Crystal & Space group & Theory & Result \\
\hline
KMn2O4 & P1 & r2SCAN+U & E_form -1.96 eV per atom \\
YPI & P2_1/c & rVV10 & theoretical density 4.37 g cm⁻³ \\
Cu3Mg4ThO12 & Im-3 & r2SCAN & atomic volume 10.4 Å3/atom \\
VTcCl6 & P-1 & r2SCAN+U+rVV10 & atomic volume 23.0 Å3/atom \\
CaAl2SiO6 & P-1 & r2SCAN & elastic shear modulus 83 GPa; modulus of elasticity in tension 209 GPa \\
sodium silanide (NaSiH3) & R3m & r2SCAN & theoretical density 1.24 g cm⁻³; cohesive energy (E_coh) 2.60 eV per atom \\
LaPdSb & P63/mmc & r2SCAN & theoretical density 7.93 g cm⁻³; E_hull (compound itself excluded from the hull) -95 meV atom⁻¹; electronic DOS g(E_F) 0.18 per eV per atom \\
Ba2SiTeS3 & P2_1/m & HSEsol & computed E_g 3.16 eV \\